Simulation summary

Within LAK on r2SCAN geometries, an O atom (bonded to 1 In, 1 Ga and 2 Zn; 3.78 Å from the defect) at interstitial H (charge +1; as a hydroxyl; nearest metals Zn at 2.3 Å, Ga at 2.4 Å, In at 2.5 Å, In at 2.8 Å and Zn at 3.0 Å) in amorphous InGaZnO₄ generated with a cooling rate of 3 K/ps (remark: such values missed their lab check; a learned potential made the glass; includes a lasting rearrangement of the glass) is found to have a quadrupole coupling C_Q of ¹⁷O of -2.35 MHz. Within HSE06 on r2SCAN geometries, an O atom (bonded to 1 In, 1 Ga and 1 Zn; to 1 In, 1 Ga and 2 Zn without the defect; 2.90 Å from the defect) at interstitial H (charge -1; as a hydroxyl; nearest metals Zn at 2.3 Å, Zn at 2.3 Å, Zn at 2.5 Å, In at 2.6 Å and Ga at 2.7 Å) in amorphous InGaZnO_x (In/Ga/Zn molar ratio 5/1/6) (remark: such values missed their lab check; a learned potential made the glass; it may ionize in a larger cell; metals trap two of the electrons, and in HSE06 such forms are almost never as stable as charge +1; includes a lasting rearrangement of the glass) is found to have a quadrupole coupling C_Q of ¹⁷O of 5.36 MHz. An O atom (bonded to 2 Ga and 2 Zn; 2.51 Å from the defect) at an O vacancy (charge +2; the missing O was bonded to 1 Ga and 2 Zn; nearest metals Zn at 1.9 Å, Ga at 2.4 Å, Zn at 2.5 Å, Ga at 2.8 Å and Zn at 3.6 Å) in amorphous InGaZnO_x (In/Ga/Zn molar ratio 1/3/6) was studied in DFT-r2SCAN (remark: such values missed their lab check; a learned potential made the glass), where its quadrupole coupling C_Q of ¹⁷O equals 2.37 MHz and its field-gradient asymmetry η equals 0.56.